Simulation summary

r²SCAN run on face-centered cubic elemental tantalum finished: density of states within about 0.2 eV of the Fermi level = 1.107 states/eV per atom, mean Fermi velocity = 5.854 10⁵ m/s
PBEsol+SOC run on HfVNi4Si4 (Cmmm), on the lattice of HfZrNi4Si4 finished: density of states within about 0.2 eV of the Fermi level = 0.647 states/eV per atom, largest spin moment on one atom = 1.196 μB, largest orbital moment on one atom, in size = 0.003 μB
PBEsol run on RhAs (Pnma), +1.6% uniaxial strain along [001], other dimensions held finished: density of states within about 0.2 eV of the Fermi level = 0.490 states/eV per atom, energy relative to the unstrained cell = 2.740 meV/atom, uniaxial stress, positive in tension = 3.691 GPa
PBEsol+SOC run on Co2PtGeSi2 (No. 123) finished: density of states within about 0.2 eV of the Fermi level = 0.661 states/eV per atom
HSE06 run on Zr4RuRh (P4/mmm) finished: density of states within about 0.2 eV of the Fermi level = 0.569 states/eV per atom
PBEsol run on AgInSb (I4mm) finished: density of states within about 0.2 eV of the Fermi level = 0.419 states/eV per atom, mean Fermi velocity = 8.644 10⁵ m/s
r2SCAN+rVV10 run on PdAgSn6 (No. 148) finished: density of states within about 0.2 eV of the Fermi level = 0.413 states/eV per atom
HSE06 run on W3Co2Al3 (No. 189), -2.4% (11-20) biaxial strain finished: density of states within about 0.2 eV of the Fermi level = 0.438 states/eV per atom, energy relative to the unstrained cell = 14.81 meV/atom, mean in-plane stress, positive in tension = -6.653 GPa
PBEsol run on CrSi (P212121) finished: density of states within about 0.2 eV of the Fermi level = 1.048 states/eV per atom
r2SCAN+D3(BJ) run on ZrSnSe4 (No. 10), cell parameters taken from ZrPtSe4 finished: density of states within about 0.2 eV of the Fermi level = 0.075 states/eV per atom
rev-vdW-DF2 run on Pd3SeS5 (No. 146) finished: density of states within about 0.2 eV of the Fermi level = 0.352 states/eV per atom
rMS-RPBEl run on Ba2CdAuZn4 (No. 6), cell parameters taken from Ca2CdAuZn4 finished: density of states within about 0.2 eV of the Fermi level = 0.506 states/eV per atom
LDA run on V3Au (No. 221) finished: density of states within about 0.2 eV of the Fermi level = 1.602 states/eV per atom, mean Fermi velocity = 2.731 10⁵ m/s
r²SCAN run on Li8Pb (No. 139), cell parameters taken from Li8Ge finished: density of states within about 0.2 eV of the Fermi level = 0.341 states/eV per atom
vdW-DF2 run on IrNi2Cu2 (No. 44) finished: density of states within about 0.2 eV of the Fermi level = 1.363 states/eV per atom, largest spin moment on one atom = 0.001 μB
r2SCAN+SOC run on Al4NbC5 (I4/m) finished: density of states within about 0.2 eV of the Fermi level = 0.498 states/eV per atom
HSE06 run on hydrogen chloride (No. 225), external pressure of 1.5 GPa finished: density of states within about 0.2 eV of the Fermi level = 0.188 states/eV per atom, mean Fermi velocity = 3.154 10⁵ m/s
r²SCAN run on VZnCd2Ga3 (No. 12) finished: density of states within about 0.2 eV of the Fermi level = 0.305 states/eV per atom
AM05 run on Mg3Lu4Al (No. 123), +1.2% (001) biaxial strain finished: density of states within about 0.2 eV of the Fermi level = 0.839 states/eV per atom
PBEsol+SOC run on MnFeRhGe (F-43m) finished: density of states within about 0.2 eV of the Fermi level = 0.643 states/eV per atom, largest spin moment on one atom = 2.981 μB, largest orbital moment on one atom, in size = 0.027 μB
r²SCAN run on In2BiTe (No. 123), cell parameters taken from In2BiSe finished: density of states within about 0.2 eV of the Fermi level = 0.312 states/eV per atom, mean Fermi velocity = 10.78 10⁵ m/s
HSE06 run on Au5Zn3 (No. 123) finished: density of states within about 0.2 eV of the Fermi level = 0.190 states/eV per atom
HSE06 run on Sc2CoGa (No. 123) finished: density of states within about 0.2 eV of the Fermi level = 0.327 states/eV per atom, spin polarisation near the Fermi level = -5.76 %, largest spin moment on one atom = 1.693 μB
WC run on LaAu2Cd2 (I4/mmm), on the lattice of LaAu2Zn2 finished: density of states within about 0.2 eV of the Fermi level = 0.578 states/eV per atom